First-principles data

| Crystal | Space group | Case | Method | Remark | Result |
|---|---|---|---|---|---|
| Al3GaInAs5 | #44 | - | revPBE+D3(BJ) | - | harmonic average of the effective mass of holes over crystal directions 0.181 mₑ |
| Ti2ScKO6 | #225 | - | r2SCAN | - | harmonic average of the effective mass of holes over crystal directions 1.026 mₑ |
| Sn3GeSi2N8 | #6 | - | PBE | doubtful | harmonic average of the effective mass of holes over crystal directions 8.968 mₑ |
| Ti2ZrHfO8 | #35 | +1% axial strain along [100] at fixed cross-section | r2SCAN | - | harmonic average of the effective mass of holes over crystal directions 2.463 mₑ; E(ε) − E(0) 1.584 meV/atom; stress along the uniaxial loading direction (positive for tension) 4.324 GPa |